DFT results

When TaHf2N2 (R3m, no. 160) is calculated with r²SCAN, the resistivity times mean free path, ρλ (along c) is 21.72 10⁻¹⁶ Ω m².
When Ga2AuV (P4/mmm, no. 123) is calculated with PBEsol, the resistivity times mean free path, ρλ (along c) is 21.56 10⁻¹⁶ Ω m².